DFT results

Compound; System; Method; Remark; Result
bare Mo(110) slab; "reaction [C2H3O]* + Ru(EtCp)2 → EtCp* + [C2H3O]Ru(EtCp)* (Ru(EtCp)2 = bis(ethylcyclopentadienyl)ruthenium) at a full inhibitor layer of acetic acid (bound by AcOH → C2H3O* + O* + ½ H2; 3.9 per nm²), 1.54 nm² supercell"; r2SCAN+rVV10; "an unconfirmed saddle; its electronic state is in doubt"; "q_Bader of the reacting Mo atom at the transition state 0.64 e; q_Bader of the reacting O atom at the transition state -1.16 e; q_Bader of the reacting Ru atom at the transition state 0.35 e"
bare Pt(111) slab; "reaction MoCl5 → MoCl4* + Cl* at a full inhibitor layer of acetic acid (bound by AcOH → C2H3O2* + ½ H2; 7.2 per nm²), 1.67 nm² supercell"; r2SCAN+rVV10; "a surface atom is drawn up, over an unknown barrier; an inhibitor lifts off the surface, over an unknown barrier; an unconfirmed saddle; includes a rearrangement of the surface; the inhibitors move aside, over an unknown barrier"; "q_Bader of the reacting Mo atom at the transition state 1.98 e; q_Bader of the reacting Cl atom at the transition state -0.41 e"
bare Cu(111) slab; reaction MoO2Br2 → MoO2Br* + Br*, 0.88 nm² supercell; r2SCAN+rVV10; "a structure isn't fully relaxed; an unconfirmed saddle"; "q_Bader of the reacting Mo atom at the transition state 1.86 e; q_Bader of the reacting Br atom at the transition state -0.48 e"
methyl-terminated amorphous SiO2 (model SiOCH, 2.8 Si-CH3 nm⁻² and 1.4 OH nm⁻²) with MoF6 chemisorbed via O-H* + MoF6 → O-MoF5* + HF; reaction MoF5* + H2 → MoHF4* + HF, 1.45 nm² supercell; r2SCAN+rVV10; "one patch of a glass that a learned potential made; the slab may have a lower form"; "q_Bader of the reacting Mo atom at the transition state 3.04 e; q_Bader of the reacting F atom at the transition state -0.64 e"